Simulation summary

PET-MAD-S 1.6 (machine-learned potential) gives InAl2P2As (P3m1) a bulk modulus of 70 GPa.

PBEsol+U predicts that a sheet of WMoS3O has an energy of mixing from WMoO4 and WMoS4 as such sheets of 47.83 meV/atom.